DFT results

[r2SCAN] InGaZnO4 quenched into the amorphous state at 270 K ps⁻¹, Ga atom (neighbours O at 1.83, 1.85, 1.87 and 1.93 Å; nearest metal Zn at 3.19 Å; 2.29 Å from the defect) at interstitial H (charge 0; as H on metal; nearest metals Zn at 1.8 Å, Ga at 2.3 Å, Zn at 2.4 Å, Ga at 2.5 Å and Ga at 3.3 Å) (remark: a learned potential made the glass; the structure isn't a minimum in HSE06; this form is never the stable one in HSE06): integrated s spin density within the atom's PAW sphere = -0.003 electrons, p spin population ρp inside the atom's PAW sphere = -0.005 electrons, d spin density integrated over the atom's PAW sphere = 0.001 electrons
[LAK on r2SCAN geometries] amorphous Ga2O3, O atom (neighbours Ga at 1.90 Å (which has 4 O), Ga at 1.92 Å (4 O), Ga at 1.97 Å (5 O); 2.55 Å from the defect) at an O vacancy (charge +1; the missing O was bonded to 3 Ga; nearest metals Ga at 1.7 Å, Ga at 1.9 Å, Ga at 2.1 Å, Ga at 3.0 Å and Ga at 3.5 Å) (remark: a learned potential made the glass; this form is never the stable one in HSE06): integrated s spin density within the atom's PAW sphere = 0.010 electrons, p spin population ρp inside the atom's PAW sphere = 0.045 electrons
[r2SCAN] amorphous Ga-Zn oxide (Ga:Zn = 1:2), Zn atom (neighbours O at 1.91, 1.91, 1.99 and 2.13 Å; H at 1.87 Å; nearest metal Zn at 2.98 Å; 1.87 Å from the defect) at interstitial H (charge 0; as H on metal; nearest metals Zn at 1.7 Å, Zn at 1.8 Å, Zn at 1.9 Å, Zn at 2.8 Å and Zn at 3.5 Å) (remark: a learned potential made the glass; the structure isn't a minimum in HSE06; this form is never the stable one in HSE06): integrated s spin density within the atom's PAW sphere = -0.004 electrons, p spin population ρp inside the atom's PAW sphere = -0.006 electrons, d spin density integrated over the atom's PAW sphere = 0.051 electrons
[r2SCAN] amorphous mixed oxide of indium, gallium and zinc in the atomic proportions 2:1:2, Zn atom (neighbours O at 1.97, 1.97 and 2.13 Å; nearest metal Ga at 2.84 Å; 1.9 Å from the defect) with the most spin in its sphere at an O vacancy (charge +1; the missing O was bonded to 2 In, 1 Ga and 1 Zn; nearest metals Zn at 1.9 Å, In at 2.2 Å, Ga at 2.4 Å, In at 2.6 Å and Zn at 3.1 Å) (remark: a learned potential made the glass; it may ionize in a larger cell; this form is never the stable one in HSE06): integrated s spin density within the atom's PAW sphere = 0.087 electrons, p spin population ρp inside the atom's PAW sphere = 0.044 electrons, d spin density integrated over the atom's PAW sphere = -0.003 electrons
[HSE06 on r2SCAN geometries] amorphous oxide of In and Ga in the atomic ratio 1:2, O atom (neighbours Ga at 1.79 Å (which has 3 O), In at 2.12 Å (5 O), In at 2.22 Å (7 O); 2.72 Å from the defect) at an O vacancy (charge +1; the missing O was bonded to 2 Ga; nearest metals Ga at 1.7 Å, Ga at 1.9 Å, Ga at 2.6 Å, In at 3.3 Å and In at 3.6 Å) (remark: a learned potential made the glass; this form is never the stable one in HSE06): integrated s spin density within the atom's PAW sphere = 0.006 electrons, p spin population ρp inside the atom's PAW sphere = 0.072 electrons
[r2SCAN] amorphous In-Ga-Zn oxide (In:Ga:Zn = 1:3:6), Zn atom (neighbours O at 1.85, 1.86 and 1.98 Å; nearest metal Zn at 2.73 Å; 2.29 Å from the defect) at an O vacancy (charge +1; the missing O was bonded to 1 Ga and 2 Zn; nearest metals Zn at 1.7 Å, Ga at 1.7 Å, Zn at 2.3 Å, Zn at 2.6 Å and Ga at 3.3 Å) (remark: a learned potential made the glass; this form is never the stable one in HSE06): integrated s spin density within the atom's PAW sphere = -0.002 electrons, p spin population ρp inside the atom's PAW sphere = 0.000 electrons, d spin density integrated over the atom's PAW sphere = 0.006 electrons
[r2SCAN] amorphous oxide of In and Zn in the atomic ratio 1:3, In atom (neighbours O at 2.02, 2.08, 2.10 and 2.12 Å; nearest metal Zn at 2.88 Å; 2.63 Å from the defect) at an O vacancy (charge +1; the missing O was bonded to 1 In and 3 Zn; nearest metals Zn at 1.9 Å, Zn at 1.9 Å, Zn at 2.5 Å, In at 2.6 Å and In at 3.3 Å) (remark: a learned potential made the glass; it may ionize in a larger cell; this form is never the stable one in HSE06): integrated s spin density within the atom's PAW sphere = 0.003 electrons, p spin population ρp inside the atom's PAW sphere = -0.002 electrons, d spin density integrated over the atom's PAW sphere = 0.001 electrons
[LAK on r2SCAN geometries] amorphous oxide of Ga and Zn in the atomic ratio 1:1, Ga atom (neighbours O at 1.85, 1.85, 1.86 and 1.88 Å; nearest metal Zn at 3.01 Å; 3.12 Å from the defect) at interstitial H (charge 0; as H on metal; nearest metals Zn at 1.7 Å, Zn at 1.9 Å, Ga at 3.1 Å, Zn at 3.4 Å and Ga at 3.6 Å) (remark: a learned potential made the glass; the structure isn't a minimum in HSE06; this form is never the stable one in HSE06): integrated s spin density within the atom's PAW sphere = -0.003 electrons, p spin population ρp inside the atom's PAW sphere = -0.004 electrons, d spin density integrated over the atom's PAW sphere = 0.001 electrons
[LAK on r2SCAN geometries] amorphous oxide of In and Zn in the atomic ratio 5:1, In atom (neighbours O at 2.12, 2.13, 2.13, 2.15 and 2.18 Å; nearest metal Zn at 2.98 Å; 4.74 Å from the defect) at an O vacancy (charge +1; the missing O was bonded to 1 In and 2 Zn; nearest metals In at 1.7 Å, Zn at 2.1 Å, Zn at 2.7 Å, In at 3.6 Å and In at 3.6 Å) (remark: a learned potential made the glass; this form is never the stable one in HSE06): integrated s spin density within the atom's PAW sphere = 0.002 electrons, p spin population ρp inside the atom's PAW sphere = 0.002 electrons, d spin density integrated over the atom's PAW sphere = 0.001 electrons
[LAK on r2SCAN geometries] amorphous oxide of In and Ga in the atomic ratio 1:5, O atom (neighbours Ga at 1.86 Å (which has 4 O), Ga at 1.93 Å (5 O), In at 2.04 Å (5 O); 2.59 Å from the defect) at interstitial H (charge 0; as unbonded H; nearest metals Ga at 2.2 Å, Ga at 2.9 Å, Ga at 3.0 Å, Ga at 3.1 Å and Ga at 3.1 Å) (remark: a learned potential made the glass; this form is never the stable one in HSE06): integrated s spin density within the atom's PAW sphere = 0.001 electrons, p spin population ρp inside the atom's PAW sphere = 0.031 electrons
[HSE06 on r2SCAN geometries] amorphous mixed oxide of indium, gallium and zinc in the atomic proportions 1:1:2, In atom (neighbours O at 2.10, 2.12, 2.23, 2.24 and 2.26 Å; nearest metal Ga at 3.11 Å; 1.98 Å from the defect) at an O vacancy holding one H (charge 0; as H on metal; the missing O was bonded to 1 In, 1 Ga and 2 Zn; nearest metals In at 2.0 Å, In at 2.0 Å, Zn at 2.1 Å, Ga at 2.6 Å and Zn at 3.3 Å) (remark: a learned potential made the glass; it may ionize in a larger cell; this form is never the stable one in HSE06): integrated s spin density within the atom's PAW sphere = 0.053 electrons, p spin population ρp inside the atom's PAW sphere = 0.031 electrons, d spin density integrated over the atom's PAW sphere = 0.010 electrons
[LAK on r2SCAN geometries] amorphous oxide of Ga and Zn in the atomic ratio 1:5, Ga atom (neighbours O at 1.83, 1.84 and 1.89 Å; nearest metal Zn at 2.96 Å; 1.78 Å from the defect) with the most spin in its sphere at an O vacancy (charge +1; the missing O was bonded to 1 Ga and 2 Zn; nearest metals Ga at 1.8 Å, Zn at 1.9 Å, Zn at 2.6 Å, Zn at 2.8 Å and Zn at 2.9 Å) (remark: a learned potential made the glass; this form is never the stable one in HSE06): integrated s spin density within the atom's PAW sphere = 0.090 electrons, p spin population ρp inside the atom's PAW sphere = 0.095 electrons, d spin density integrated over the atom's PAW sphere = 0.007 electrons